| Crystal | Case | Functional | Remark | ¹⁰⁷Ag isotropic hyperfine parameter A_iso [MHz] | ¹⁰⁷Ag dipolar hyperfine coupling T (A_∥ = a_iso + 2T) [MHz] |
|---|---|---|---|---|---|
| wurtzite zinc(II) oxide | Ag substitutional on Zn adjacent to a Mg substitutional on Zn, charge +1, spin 1, about C1 symmetry, nucleus: Ag with 4 O at 2.08 to 2.13 Å, part of the defect and with the most spin | PBEsol on HSE06 geometries | transition-metal guests' couplings missed their lab check; the orbital term is left out, and may be large | 28.5 | -3.90 |